Calculations on the reaction N-SiH2Cl* + NH3 → N-SiH2(NH2)* + HCl (co-reactant's ligand exchange; following N-H* + SiH2Cl2 → N-SiH2Cl* + HCl; the grafted Si is bonded to one NH of the surface) on β-Si₃N₄(0001) with mixed NH₂ (6.0 per nm²) and NH (6.0 per nm²) termination (periodic surface cell, 1.50 nm²) with ωB97M-V//r2SCAN+rVV10 (remark: not checked against measurements) yield an adsorption energy before reaction (negative if bound) of -0.30 eV, a reaction energy (from the separated reactants to the separated products) of 0.58 eV, a reaction energy (from the separated reactants to the adsorbed products, before desorption) of 0.07 eV and a desorption energy of the gaseous product of 0.51 eV.